{"formula": "L11 NiCu(11-20) surface", "case": "4.9 Å thin film", "xc": "PBEsol", "remark": "doubtful", "density of states within about 0.2 eV of the Fermi level [states/eV per atom]": 1.381}
{"formula": "ordered Hf₀.₂₅Zr₀.₂₅Ti₀.₅O₂", "sg": "Pmm2", "case": "phosphorus on the oxygen site (site 4 of 8), site fraction 1/16", "xc": "SevenNet-l3i5 (machine-learned potential)", "substitution energy [eV]": 7.10}
{"formula": "GeSi₂N₄(010) surface", "sg": "P2₁/m", "case": "4.4 Å thin film", "xc": "PBE+D3", "computed band gap [eV]": 0.67}
{"formula": "B19 WIr", "sg": "Pmma", "case": "(100) surface, 11.1 Å film", "xc": "LDA", "remark": "doubtful: it includes the strain energy of another functional's geometry", "surface energy [J/m2]": 3.49}